Computed values

We ran PBEsol on InBi (indium bismuthide) (P4/nmm, #129) ((001) biaxial strain, ε∥ = +2.4%, ε⊥ = 0) (remark: without LO-TO splitting) and found that its top zone-centre optical mode is 108 cm-1.
We ran LAK on PbS2 (lead(IV) sulfide) (I4/mcm, #140) (lattice fixed to that of PbSe2) and found that its calculated minimum vertical band gap is 0.986 eV.
When Sn2HfSe6 (C2/m, #12) is calculated with r2SCAN+rVV10, the me* is 0.62 m0.
When cubic antiperovskite Mg3NSb is calculated with PET-OMat-S (machine-learned potential), the direction-averaged lattice contribution to the thermal conductivity at 300 K is 6.784 W/mK and the Tr(κL)/3 at 300 K with zero isotopic mass variance is 6.940 W/mK.
When Nb2InLuO8 (Cm, #8) is calculated with r2SCAN+D3(BJ)-ATM, the directionally averaged hole effective mass (harmonic mean) is 3.297 m0.
We ran PBEsol on Cu2Sc3Mg (P4/mmm, #123) and found that its elastic stiffness c33 is 93.22 GPa, its elastic stiffness c44 is 55.28 GPa, its orientationally averaged unscreened plasma frequency is 3.889 eV, its Drude ħω_p (ab-plane component) is 4.199 eV, its ħω_p,c is 3.179 eV and its direction-averaged ρλ is 13.75 10⁻¹⁶ Ω m².
We ran HSE06 on Sr4Br3Cl5 (Pm, #6) and found that its calculated VBM–CBM gap is 6.2 eV.
When TaNbNi (Ima2) is calculated with r2SCAN, the room-temperature resistivity is 53 uOhm cm.
When Cd5PbS6 (R3, #146) is calculated with LDA (remark: doubtful: it includes the strain energy of another functional's geometry), the ΔHf is -0.6 eV per atom.
We ran LDA on Ag3In (Pmmm, #47) and found that its mean density of states in a window of roughly ±0.2 eV centred on EF is 0.308 states/eV per atom and its average vF is 11.08 10⁵ m/s.
When PbB2ZrSO5 (P1) is calculated with TASK, the me* is 1.72 m0.
We ran r2SCAN on In3B2As5 (R3m, #160) (remark: without LO-TO splitting) and found that its top zone-centre optical mode is 640 cm-1.